YSc₃InN₅(010) slab (Imm2), film thickness 4.6 Å; DFT (PBEsol); mean nearest-neighbor separation 2.176 Å; separation of the film's two opposite outermost atomic planes 2.726 Å; minimum atomic pair distance r_min 2.084 Å
TiSi₂, (001) film, thickness ≈ 7 Å, W substituted for the outermost Si; DFT (PBEsol); mean nearest-neighbor separation 2.559 Å; thickness between the outermost atoms 5.950 Å; nearest-neighbour distance from a substitution site to the rest of the slab 2.598 Å
zinc-blende GaSb(110) slab (F4̄3m), film thickness 8.6 Å; DFT-LDA; mean nearest-neighbor separation 2.614 Å; separation of the film's two opposite outermost atomic planes 7.009 Å; minimum atomic pair distance r_min 2.602 Å
GeC (Imm2), sheet, 1 layer; rev-vdW-DF2; mean nearest-neighbor separation 1.850 Å; thickness between the outermost atoms 6.093 Å; unit-cell edge length a 2.726 Å; length of lattice vector b 3.158 Å
WMoGe₂Si₂(100) slab (C2/m), film thickness 16.2 Å; DFT (PBE); mean nearest-neighbor separation 2.626 Å; separation of the film's two opposite outermost atomic planes 15.05 Å; minimum atomic pair distance r_min 2.529 Å
orthorhombic Cu₂GeSe₃(100) slab, film thickness 8.0 Å; DFT (PBEsol); mean nearest-neighbor separation 2.350 Å; separation of the film's two opposite outermost atomic planes 6.489 Å; minimum atomic pair distance r_min 2.319 Å
chalcopyrite InGaP2 (I-42d), (110) surface, 4.0 Å film; DFT (PBEsol); mean nearest-neighbor separation 2.343 Å; separation of the film's two opposite outermost atomic planes 2.684 Å; minimum atomic pair distance r_min 2.286 Å
In₂Sn, (001) film, t_film ≈ 7 Å, surface ∥ parent {110}_tet, Cd replacing the outermost In; DFT (PBEsol); mean nearest-neighbor separation 3.154 Å; thickness between the outermost atoms 4.564 Å; nearest-neighbour distance from a substitution site to the rest of the slab 3.154 Å
GeTiO₃ (R3̄), sheet, 2 layers thick; rev-vdW-DF2; mean nearest-neighbor separation 1.933 Å; thickness between the outermost atoms 10.67 Å; average spacing between adjacent layers 6.563 Å
TiSnO4 (I-4m2), (100) surface, 7.8 Å film; DFT (PBE); mean nearest-neighbor separation 1.929 Å; separation of the film's two opposite outermost atomic planes 6.549 Å; minimum atomic pair distance r_min 1.780 Å
WSTe (R3m), sheet, 2 layers thick; r2SCAN+D3(BJ); mean nearest-neighbor separation 2.523 Å; thickness between the outermost atoms 10.08 Å; average spacing between adjacent layers 6.713 Å
In₂SbBi(010) slab (P2₁/m), film thickness 7.2 Å; DFT (PBEsol); mean nearest-neighbor separation 3.092 Å; separation of the film's two opposite outermost atomic planes 4.835 Å; minimum atomic pair distance r_min 2.993 Å
ReSi (P213), (001) surface, 4.8 Å film; DFT (PBEsol); mean nearest-neighbor separation 2.401 Å; separation of the film's two opposite outermost atomic planes 3.044 Å; minimum atomic pair distance r_min 2.401 Å
SrAs₂O₆(112̄0) slab (P3̄1m), film thickness 7.4 Å; DFT (PBEsol); mean nearest-neighbor separation 1.867 Å; separation of the film's two opposite outermost atomic planes 6.946 Å; minimum atomic pair distance r_min 1.680 Å
ScYN₂, (11-20) film, thickness ≈ 8 Å, Ga substituted for the outermost Sc; DFT (PBEsol); mean nearest-neighbor separation 2.029 Å; thickness between the outermost atoms 5.968 Å; nearest-neighbour distance from a substitution site to the rest of the slab 1.894 Å
GaAlAsBi(112̄0) slab (R3m), film thickness 8.6 Å; DFT (PBE); mean nearest-neighbor separation 2.557 Å; separation of the film's two opposite outermost atomic planes 7.599 Å; minimum atomic pair distance r_min 2.468 Å